Computed values

* GeSiO4 (space group No. 1), P1 configuration, 25% heteroatomic pairs: optB86b-vdW (remark: doubtful: it includes the strain energy of another functional's geometry) energy relative to the C2 order with 75% unlike pairs -20.32 meV/atom